DFT results

## 4H-silicon carbide (P63mc), Cu-on-Si substitution, 4H, Si(h) site, q = -2, S = 1/2
HSE06 results
remark: rough, as its electronic state depends on the k-points
minimum principal value of the onsite force-constant tensor Φ_ii of the copper atom: 9.0 eV/Å²
intermediate principal value of the onsite force-constant tensor Φ_ii of the copper atom: 12.0 eV/Å²
on-site force constant of Cu along the stiffest direction: 12.5 eV/Å²